- amorphous Ta2O5, reaction Ta-O + HCl → Ta-Cl + H-O of one molecule with one Ta-O bond, at one 2.01 Å bond picked for a low transition state, with the attacked Ta bonded to 5 O, and the leaving O to 3 Ta at angles of 100° and 141° to the bond: PBE0-D3(BJ) on r²SCAN+rVV10 geometries (remark: not checked against measurements; a learned potential made the glass; the search is unsure in glasses with a metal) energy of the molecule beside the bond before it reacts (relative to the free gas and the empty glass) 0.09 eV
- monoclinic HfO2 (space group P21/c), Ca on Hf's site next to W on Hf's site, charge -2, spin 1, about C1 symmetry, nucleus: O with 2 Hf at 2.04 to 2.09 Å and 1 W at 2.07 Å, 2.07 Å from the atom with the most spin: PBEsol on HSE06 geometries isotropic ¹⁷O hyperfine coupling a 3.06 MHz, axial ¹⁷O hyperfine coupling b (A∥ = a + 2b) -2.44 MHz, quadrupole coupling eQVzz/h of ¹⁷O -2.72 MHz, net spin on the atom (in its Voronoi cell) 0.086 electrons
- reaction Rh(EtCp)(cod)* → Rh(cyclo[CH2CH2CHCHCH2CHCHCH])(EtCp)* + H* on Rh(111) precovered with 7.6 O per nm², 1.57 nm² cell, cod: 1,5-cyclooctadiene: harmonic transition-state theory on r²SCAN+rVV10//rev-vdW-DF2 (remark: the same calculation in rev-vdW-DF2 missed its lab check on clean surfaces' barriers; the layer has a lower arrangement that the search missed; the layer rearranges into a higher form than its reference, and a lower one may exist; the search may have missed a lower arrangement of the layer; any barrier to entering the layer is left out; the slab's lower magnetic state isn't used; may be too fast, as any rise to the separated fragments isn't counted) log10 of the reaction probability per collision from the gas (300 °C, if the layer doesn't block it) 0.0
- Ge(111), with one H on each top Ge atom, etch step (*Ge)3GeBr + HBr(g) → (*Ge)2GeBr2 + *GeH (HBr breaking the Ge-Ge back bond), 1.25 nm² cell: transition-state theory on rev-vdW-DF2//r²SCAN+rVV10 (remark: r2SCAN+rVV10 missed its lab check on barriers) log10 of the rate of crossing the barrier in s⁻¹ (from the gas at 1 Torr, per free site, 25 °C) -23.1, log10 of the rate of crossing the barrier in s⁻¹ (from the gas at 1 Torr, per free site, 250 °C) -11.9, log10 of the rate of crossing the barrier in s⁻¹ (from the gas at 1 Torr, per free site, 600 °C) -5.9, log10 of the rate constant of crossing the barrier in s⁻¹ (from the adsorbed state, 25 °C) -16.9, log10 of the rate constant of crossing the barrier in s⁻¹ (from the adsorbed state, 250 °C) -4.3